Simulation summary

| Compound | Functional | Remark | Result |
|---|---|---|---|
| amorphous ZrO2 with an AlSi metal gate | r²SCAN | a learned potential made the glass | work function of the separated electrode 4.21 eV; ideal work of separation with unrelaxed surfaces 2.44 J m⁻² |
| I-42d AgGaTe2(101) covered by I-42m Zr3GeO8(101) | r2SCAN+rVV10 | - | ideal work of separation 0.773 J m⁻²; minimum atom–atom distance between film and substrate 1.83 Å |